Calculated properties

Ti2AlN [#194], magnesium substituting for titanium (Mg_{Ti})
functional: DFT-r2SCAN
QTAIM atomic charge q(Mg): 1.64 e
local magnetic moment on Mg: 0 μ_B
trace of the relaxation volume tensor: 3.1 Å^3
shortest Mg-N interatomic distance: 2.15 Å

magnesium oxide (MgO) [#225], cobalt substituting for magnesium (Co_{Mg}), charge +1, atom: Mg with 6 O at 2.08 to 2.25 Å, 4.2 Å from the defect
functional: DFT-r2SCAN
remark: the ground state's spin is unsure
net Bader charge on Mg in the ground state: 1.67 e
Δq_Bader(Mg) relative to the pristine bulk: 0.00 e

HfN [Fm-3m], Mg on Hf's site at the coherent twin boundary through the cations on (111)
functional: DFT-r2SCAN
Bader charge on Mg at the site closest to the fault plane: 1.72 e
distance between magnesium and its closest atom, for Mg on the site nearest the fault plane: 2.322 Å
QTAIM charge of Mg at a site remote from the fault: 1.73 e
d_NN(Mg) far from the fault: 2.235 Å
relaxation volume far from the fault: -2.3 Å^3

hexagonal boron nitride, magnesium substituting for boron neighboring magnesium substituting for boron (Mg_{B}–Mg_{B}), at the measured lattice, charge 0, atom: Mg with 4 N at 1.98 to 2.24 Å, part of the defect
functional: DFT-r2SCAN
net Bader charge on Mg in the ground state: 1.63 e

4H-silicon carbide, magnesium substituting for silicon neighboring chlorine substituting for carbon (Mg_{Si}–Cl_{C}), 4H polytype, charge +1, on the C site with 4 Si at 1.89 Å and the Si site with 4 C at 1.89 to 1.90 Å, atom: Mg with 3 C at 2.01 Å and 1 Cl at 2.33 Å, part of the defect
functional: DFT-r2SCAN
net Bader charge on Mg in the ground state: 1.55 e